Simulation summary

crystal; system; theory; remark; vertical luminescence energy for conduction-band electron capture, initial defect charge +2 [eV]; vertical defect-to-conduction-band transition energy, initial charge +1 [eV]; vertical luminescence energy for valence-band hole capture, initial defect charge +1 [eV]; vertical optical transition energy for hole ionization at q = +2 [eV]
α-Al₂O₃; molybdenum interstitial, spin magnetic moments of 2 and 1 μB in charge states +2 and +1, respectively; hybrid DFT (HSE06); such energies were too low in their lab check; 1.91; 4.14; 3.97; 6.21